Calculated properties

With PET-MAD-S 1.6 (machine-learned potential), we obtain for ordered Cd0.75Hg0.25Sn0.5Si0.5P2 in C2 a bulk modulus B0 of 67 GPa.
Calculations on Y3Sc2GaSe6 in Cm with r²SCAN yield a bulk modulus B0 of 67 GPa.